First-principles data

According to HSE06, the point defect Zr_i in diamond cubic Si (space group Fd-3m) (charge +2, spin 1, about C3v symmetry, nucleus: Si with 4 Si at 2.35 to 2.36 Å, 4.54 Å from the atom with the most spin, mean of 6 alike) (remark: the isotropic part lacks core polarization) has an A_iso(²⁹Si) of -7.26 MHz and an axial spin-dipolar term b of the ²⁹Si A-tensor (A∥ = a_iso + 2b) of -0.23 MHz.